Calculated properties

## V₄O₇F₅ (space group P1)
r²SCAN+U results
largest atom-resolved magnetic moment: 0.63 μB
magnetisation μ_0M: 0.00 T
min(E_non-FM) − E_FM: -18 meV per magnetic atom

## lithium holmium sulfide (Li₃Ho₅S₈) (space group R3̄m)
r2SCAN meta-GGA results
density ρ: 5.71 g cm⁻³
E_hull (compound itself excluded from the hull): 6 meV per atom
electronic DOS g(E_F): 0.20 per eV per atom